| Formula | Space group | Case | Method | CBM depth below vacuum [eV] | experiment |
|---|---|---|---|---|---|
| tetragonal TiBaO3 | - | (100) slab, top layer TiO2, then BaO, from the bulk band edges | r2SCAN meta-GGA | 4.42 | TiBaO3 (P4mm): electron affinity = 3.82 eV |
| MgP4 | P21/c | (001) surface, ending in P over 2 P, from the bulk band edges | HSE06 hybrid DFT | 4.36 | - |
| Ni5Ca6O15 | P2_1 | (010) slab, top layer Ca, then O, from the bulk band edges | r2SCAN+U | 3.29 | - |
| ZrBaGeO5 | C2/c | (130) slab, top layer 2 O, then O, from the bulk band edges | HSE06 hybrid DFT | 2.15 | - |